[r2SCAN, averaged at 300 K] RbLiO (P63/mmc, No. 194): ⟨mh*⟩ = 2.86 m_0
[r2SCAN, averaged at 300 K] Nb2O5 (C2, No. 5): ⟨mh*⟩ = 1.17 m_0
[a calculation of effective masses (r2SCAN on HSE06's structure, without spin-orbit coupling)] ZnInPS (Pmn21, No. 31): ⟨mh*⟩ = 0.34 m_0, m*_DOS,e = 0.13 m_0, effective electron mass mn* in the direction of lowest mass = 0.14 m_0, maximum directional electron effective mass = 0.14 m_0, splitting between the lowest and next conduction bands at the conduction band minimum = 0.85 eV, valence-band DOS effective mass = 0.83 m_0
[r2SCAN+rVV10, averaged at 300 K] GeIBr (P3m1): ⟨mh*⟩ = 1.27 m_0
[r2SCAN+rVV10, averaged at 300 K] CuScTe2 (P3m1): ⟨mh*⟩ = 0.37 m_0
[r2SCAN+U, averaged at 300 K] La2FeRhO6 (R-3, No. 148): ⟨mh*⟩ = 2.59 m_0
[r2SCAN, averaged at 300 K] ZrGeTe3Se (P21/m): ⟨mh*⟩ = 0.47 m_0
[r2SCAN+rVV10, averaged at 300 K] spinel ZnAl2Se4: ⟨mh*⟩ = 0.55 m_0
[r2SCAN, averaged at 300 K] Ra2LuSbO6 (Fm-3m, No. 225): ⟨mh*⟩ = 2.89 m_0
[r2SCAN+rVV10, averaged at 300 K] MgIn2S4 (Imma, No. 74): ⟨mh*⟩ = 1.35 m_0
[r2SCAN+D4, averaged at 300 K] AgNO3·H2O (C2, No. 5): ⟨mh*⟩ = 2.98 m_0
[r2SCAN, averaged at 300 K] α-MgCl2: ⟨mh*⟩ = 1.61 m_0